Simulation summary

| Compound | Space group | Functional | Result |
|---|---|---|---|
| tetragonal MgZrSb | P4/nmm | WC | average DOS within approximately ±0.2 eV of the Fermi level 0.286 states/eV per atom |
| CrRh5 | Cmmm | r2SCAN | average DOS within approximately ±0.2 eV of the Fermi level 0.976 states/eV per atom; spin polarization near the Fermi level 21.51 %; highest spin moment of any atom 2.692 μ_B |